DFT results

At the MACE-MPA-0+D3(BJ) (machine-learned potential) level, a Br-on-Se substitution (site 1 of 5) in ordered CdSe0.625Te0.375 [Cm] (1 in 10) shows a substitutional energy of 0.0 eV.
At the PBE+D3(BJ) level, ordered Bi2Se2.5Te0.5 [C2/m] shows an a-axis lattice constant of 19.29 angstrom, a cell length b of 4.184 angstrom, a unit-cell edge length c of 7.241 angstrom, a density of 7.781 g/cc, an average nearest-neighbor distance ⟨dNN⟩ of 2.919 angstrom and a β angle of the conventional unit cell of 97.22 degrees.